First-principles data

Task: estimate the BEEF-vdW on rev-vdW-DF2 geometries result for an ordered monolayer of the carboxylic acid C12H22O2 (R-COOH → RCOO* + ½ H2, R = undec-10-enyl) on bare TiN(100) (3.74 molecules per nm², 1 per cell) (remark: this kind of calculation missed its lab check; such changes were mostly too negative).
Answer: work function shift relative to the uncoated surface 0.55 eV

Q: What does DD-r²SCAN give for Mg on Ge's site in α-quartz GeO2 (space group P3121) (in its lowest form at each charge) (remark: a doubtful state; not checked against measurements)?
A: The (0/−) CTL above the VBM is 3.34 eV, the pressure derivative of the (0/-1) level position above the valence-band maximum is 101 meV/GPa and the pressure coefficient of the energy separation from the (0/-1) level up to the CBM is -53 meV/GPa.